First-principles data

r2SCAN predicts that Pd diffusing interstitially in gallium phosphide (GaP) in F-43m, #216 (zinc-blende, neutral) has a migration barrier in all three dimensions of 0.40 eV.
r2SCAN gives Sn migration by the interstitial mechanism in SiGe in F-43m (ordered zinc-blende, charge +2) (remark: In r2SCAN, at the highest saddle, a mostly empty level lies below the host's valence edge, so the defect may not quite hold this charge there; At the highest saddle the closed shell isn't the lowest electronic state) a migration barrier in all three dimensions of 1.63 eV.
HSE06 predicts that C diffusing interstitially in gallium oxide (Ga2O3) (β-phase, +4 charge state) (remark: this method missed its lab check) has a barrier height for migration in the [0 1 0] direction of 1.45 eV.
HSE06 gives Cl diffusing interstitially in zirconia (ZrO2) in P2_1/c, #14 (monoclinic, +1 charge state) (remark: The r2SCAN search in 96 sites also met a path whose top is at only about 1.2 eV) a 2D migration barrier in the (1 0 0) plane of 1.71 eV.
HSE06 gives N migration by the vacancy mechanism in SnO in P4/nmm (tetragonal, on O's site, paired with a vacancy of O, charge +1) a 2D migration barrier in the (0 0 1) plane of 1.20 eV and a highest solute-jump saddle-point energy Esp of 1.20 eV.
r2SCAN predicts that P migration by the vacancy mechanism in SiC in P63mc (4H, on Si's site, paired with a vacancy of Si, charge -2, unpaired electrons: 1) has a 2D migration barrier in the (0 0 1) plane of 3.36 eV, a highest solute-jump saddle-point energy Esp of 3.36 eV and an upper limit of the migration energy for three-dimensional diffusion of 4.46 eV.
CCSD(T) embedded in RPA+ gives Cu migration by the interstitial mechanism in CaF2 (fluorite-type, charge +1) (remark: r2SCAN's value in the smaller cell, where this and the later corrections are taken, differs from the larger cell's by 0.27 eV; this method missed its lab check) a migration energy for three-dimensional diffusion of 1.63 eV.
CCSD(T) embedded in RPA+ predicts that vacancy-assisted diffusion of substitutional F on O sites in alumina (Al2O3) (corundum, +1 charge state) (remark: At the highest saddle the closed shell isn't the lowest electronic state; this method missed its lab check) has a migration energy for three-dimensional diffusion of 4.87 eV.
HSE06 predicts that Ni diffusing interstitially in aluminum nitride (AlN) in P6_3mc, #186 (wurtzite, neutral) has a 2D migration barrier in the (0 0 1) plane of 0.91 eV.
r2SCAN gives vacancy-assisted diffusion of substitutional Y on Hf sites in hafnium oxide (HfO2) in Pca2_1, #29 (polar orthorhombic, -5 charge state) (remark: The r2SCAN search in the smaller supercell gave a path whose top lies 0.7 eV above this path's highest saddle in that same cell; The guest and the vacancy have formal charges of one sign, so they may repel, and be kept together only by the definition) a ΔEm ([0 0 1] direction) of 2.36 eV, a highest solute-jump saddle-point energy Esp of 2.24 eV, an Em in the (0 1 0) plane (upper bound) of 2.90 eV and an upper limit of the migration energy for three-dimensional diffusion of 4.23 eV.
CCSD(T) embedded in RPA+ predicts that Mg diffusing interstitially in hafnium silicate (HfSiO4) (zircon-type, +2 charge state) (remark: this method missed its lab check) has a barrier height for migration in the [0 0 1] direction of 0.34 eV.
HSE06 gives Ga diffusing interstitially in germanium (Ge) (diamond-cubic, +1 charge state) a migration energy for three-dimensional diffusion of 1.23 eV.
RPA+ on r2SCAN's orbitals predicts that H migration by the interstitial mechanism in CdTe (zinc-blende, charge +1) (remark: this method missed its lab check) has a migration energy for three-dimensional diffusion of 0.69 eV.
RPA+ on HSE06's orbitals predicts that vacancy-assisted diffusion of substitutional Cd on Zn sites in zinc telluride (ZnTe) (zinc-blende, -2 charge state) (remark: this method missed its lab check) has a migration energy for three-dimensional diffusion of 1.35 eV.
HSE06 gives P diffusing interstitially in gallium antimonide (GaSb) (zinc-blende, -1 charge state) (remark: The final single points moved r2SCAN's barrier by +0.25 eV, so it depends on the k-points, or on which electronic state a run finds) a migration energy for three-dimensional diffusion of 0.85 eV.
r2SCAN+rVV10 on a learned potential's paths gives Sb diffusing interstitially in aluminum antimonide (AlSb) in F-43m, #216 (path: the easiest) an activation barrier for hopping of 0.61 eV.
r2SCAN predicts that H diffusing interstitially in yttrium oxide (Y2O3) (bixbyite, +1 charge state) (remark: this method missed its lab check) has a migration energy for three-dimensional diffusion of 0.93 eV.
r2SCAN gives Pd diffusing interstitially in germanium dioxide (GeO2) in P4_2/mnm, #136 (rutile, +2 charge state) a ΔEm ([0 0 1] direction) of 0.88 eV and an upper limit of the migration energy for three-dimensional diffusion of 1.54 eV.